CaGa2O4 [P21/c], (111) surface
functional: r2SCAN
γ_surf: 1.3 J m-2